Simulation summary

Task: estimate the rev-vdW-DF2//r2SCAN+rVV10 result for a rearranged model of free-OH-bearing amorphous SiO₂ with HF adsorbed at an areal density of 0.7 nm⁻² (1.45 nm² surface cell) (remark: a rebuilt layer, which a real surface needn't reach; one patch of a glass that a learned potential made).
Answer: ΔE_vac vs. the unmodified surface (referenced to the potential deep in the slab) 0.08 eV

Q: What does r²SCAN give for an O atom (bonded to 2 Ga and 1 Zn; 2.62 Å from the defect) at interstitial H (charge -1; as a hydroxyl; nearest metals Zn at 2.2 Å, Zn at 2.5 Å, Ga at 2.7 Å, Ga at 2.8 Å and Ga at 3.0 Å) in a-GaZnO (Ga:Zn = 1:1) (remark: such values missed their lab check; a learned potential made the glass; metals trap two of the electrons)?
A: The ¹⁷O quadrupolar coupling constant C_Q is 4.87 MHz and the quadrupolar asymmetry parameter η_Q is 0.09.